Computed values

## Zr4BN2 (space group P21/m), neutral N self-interstitial, 28-atom cell
r2SCAN+D3(BJ)-ATM+SOC results
electronic DOS in a window of about ±0.4 eV centered on the Fermi energy: 0.354 states/eV per atom

## SrAuAg (space group Pnma)
DFT-PBEsol results
electronic DOS in a window of about ±0.4 eV centered on the Fermi energy: 0.344 states/eV per atom

## Ca2Pt3InAl4 (space group P-4m2)
r2SCAN+SOC results
electronic DOS in a window of about ±0.4 eV centered on the Fermi energy: 0.445 states/eV per atom

## Hf4NbC5 (space group C2/m), Sc substituting for Hf (site 1 of 2), 1 in 12
DFT (r2SCAN) results
electronic DOS in a window of about ±0.4 eV centered on the Fermi energy: 0.197 states/eV per atom